{"compound": "CoAuSi2", "space_group": "Pmn21", "system": "(100) surface, 5.3 Å film", "method": "PBE", "average nearest-neighbor distance [Å]": 2.281, "vertical distance between the film's topmost and bottommost nuclei [Å]": 3.720, "minimum distance between any two atoms [Å]": 2.215}